Calculated properties

compound, symmetry, case, theory, volume [Å³/atom]
CsHf2O6Sc, "P4/mmm, tetragonal", -, DFT (PBE), 13.9
B2 CaCd, "Pm-3m, cubic", -, DFT (PBE), 28.4
MgO4Sn2, "Imma, orthorhombic", -, MACE-MPA-0 (machine-learned potential), 14.2
ordered BaZr0.5Ti0.5O3, "P4/mmm, tetragonal", uniaxially strained by -1.2% along [100], rigid-ion Morse (force field), 13.7